Computed values

At the r²SCAN-D4//ωB97X-D3(BJ) level, the gas-phase dissociative electron attachment e⁻ + imidazole → C3H3N2⁻ (SMILES C1=CN=C[N]1) + H (remark: not checked against measurements) shows a 0 K thermochemical threshold energy of 1.52 eV.

According to CCSD(T)//ωB97X-D3(BJ), the gas-phase dissociative electron attachment e⁻ + EtPO3H2 → CH3CH2PO2OH⁻ + H (parent molecule: ethylphosphonic acid) (remark: not checked against measurements) has a 0 K thermochemical threshold energy of 0.81 eV.

According to PBE0-D3(BJ)//ωB97X-D3(BJ), the gas-phase electron-impact dissociative ionization e + SeO3 → SeO2⁺ + O + 2e (remark: not checked against measurements) has a 0 K thermochemical threshold energy of 13.57 eV.

According to B2GP-PLYP-D3(BJ)//ωB97X-D3(BJ), the gas-phase ion-pair formation e⁻ + HfCl2(NMe2) → HfCl2⁺ + NMe2⁻ + e⁻ (remark: not checked against measurements) has a 0 K thermochemical threshold energy of 11.22 eV.

According to B2GP-PLYP-D3(BJ)//ωB97X-D3(BJ), the gas-phase dissociative electron attachment e⁻ + AuMe(NH3) → Au(NH3) + CH3⁻ (remark: not checked against measurements) has a 0 K thermochemical threshold energy of 3.41 eV.

According to ωB97M-V//ωB97X-D3(BJ), the gas-phase dissociative ionization e⁻ + IrCp(OH2) → IrCp + H2O⁺ + 2 e⁻ (remark: not checked against measurements; a ground state's spin is unsure) has a 0 K thermochemical threshold energy of 13.38 eV.

At the ωB97M-V//ωB97X-D3(BJ) level, the gas-phase dissociative ionization e⁻ + GaCl3(SMe2) → GaCl3 + Me2S⁺ + 2 e⁻ (remark: not checked against measurements) shows a 0 K thermochemical threshold energy of 9.71 eV.

At the r²SCAN-D4//ωB97X-D3(BJ) level, the reaction Fe(NO)(g) + e⁻ → Fe⁺(g) + NO(g) + 2e⁻ (remark: not checked against measurements; a ground state's spin is unsure) shows a 0 K thermochemical threshold energy of 9.67 eV.

According to CCSD(T)//ωB97X-D3(BJ), the gas-phase ion-pair formation e⁻ + TeCl(OMe) → Te(OMe)⁺ + Cl⁻ + e⁻ (remark: not checked against measurements) has a 0 K thermochemical threshold energy of 7.51 eV.

At the ωB97M-V//ωB97X-D3(BJ) level, the gas-phase dissociative ionization e⁻ + AcOEt → OAc + C2H5⁺ + 2 e⁻ (parent molecule: ethyl acetate) shows a 0 K thermochemical threshold energy of 11.82 eV.

At the ωB97M-V//ωB97X-D3(BJ) level, the gas-phase ion-pair formation e⁻ + Mo(PhEt)(CO) → Mo(CO)⁻ + PhEt⁺ + e⁻ (PhEt: ethylbenzene) (remark: not checked against measurements; the double hybrid and the other functionals disagree; a ground state's spin is unsure; spin-contaminated) shows a 0 K thermochemical threshold energy of 10.50 eV.

At the r²SCAN-D4//ωB97X-D3(BJ) level, the gas-phase dissociative electron attachment e⁻ + InMe2(NHMe) → InMe2 + NHMe⁻ (remark: not checked against measurements) shows a 0 K thermochemical threshold energy of 2.43 eV.

At the CCSD(T)//ωB97X-D3(BJ) level, the gas-phase ion-pair formation e⁻ + Hf(NEt2) → Hf⁺ + NEt2⁻ + e⁻ (remark: not checked against measurements; an atom's spin-orbit lowering may be too small) shows a 0 K thermochemical threshold energy of 9.69 eV.

At the ωB97M-V//ωB97X-D3(BJ) level, GeF2(NH2)⁻ formation through loss of neutral NH2 in DEA to gaseous GeF2(NH2)2 (remark: not checked against measurements) shows a 0 K thermochemical threshold energy of 0.94 eV.

According to B2GP-PLYP-D3(BJ)//ωB97X-D3(BJ), the gas-phase dissociative ionization e⁻ + Hf(NH2)(NMe2) → Hf(NH2) + NMe2⁺ + 2 e⁻ (remark: not checked against measurements; a ground state's spin is unsure; the ion is taken intact, though it has a lower isomer) has a 0 K thermochemical threshold energy of 12.88 eV.

At the ωB97M-V//ωB97X-D3(BJ) level, the gas-phase ion-pair formation e⁻ + RhMeCl → RhMe⁺ + Cl⁻ + e⁻ (remark: not checked against measurements) shows a 0 K thermochemical threshold energy of 7.44 eV.

According to B2GP-PLYP-D3(BJ)//ωB97X-D3(BJ), the gas-phase electron-impact dissociative ionization e + FeOBr → FeBr⁺ + O + 2e (remark: not checked against measurements) has a 0 K thermochemical threshold energy of 12.53 eV.

According to PBE0-D3(BJ)//ωB97X-D3(BJ), the reaction SnF4(g) + e⁻ → SnF3⁺(g) + F⁻(g) + e⁻ (remark: not checked against measurements) has a 0 K thermochemical threshold energy of 11.31 eV.

At the B2GP-PLYP-D3(BJ)//ωB97X-D3(BJ) level, the gas-phase electron-impact dissociative ionization B2(OH)4 + e⁻ → OH⁺ + HOBB(OH)2 + 2e⁻ (parent molecule: tetrahydroxydiboron) (remark: not checked against measurements) shows a 0 K thermochemical threshold energy of 19.19 eV.

According to B2GP-PLYP-D3(BJ)//ωB97X-D3(BJ), the gas-phase ion-pair formation e⁻ + ZrCpCl2 → ZrCl2⁺ + Cp⁻ + e⁻ (remark: not checked against measurements) has a 0 K thermochemical threshold energy of 10.33 eV.

At the CCSD(T)//ωB97X-D3(BJ) level, dissociative electron attachment to gas-phase CoBr3 yielding CoBr2⁻ + Br (remark: not checked against measurements; some of this molecule's thresholds have a large triples correction) shows a 0 K thermochemical threshold energy of -1.27 eV.

According to B2GP-PLYP-D3(BJ)//ωB97X-D3(BJ), the gas-phase dissociative electron attachment e⁻ + HfMeCl3 → HfCl3 + CH3⁻ (remark: not checked against measurements) has a 0 K thermochemical threshold energy of 3.40 eV.

At the CCSD(T)//ωB97X-D3(BJ) level, O⁻ production by DEA to gas-phase YOF with YF as the neutral fragment (remark: not checked against measurements) shows a 0 K thermochemical threshold energy of 4.64 eV.

At the B2GP-PLYP-D3(BJ)//ωB97X-D3(BJ) level, the gas-phase electron-impact dissociative ionization e + MoCl3Br → MoCl3⁺ + Br + 2e (remark: not checked against measurements) shows a 0 K thermochemical threshold energy of 11.82 eV.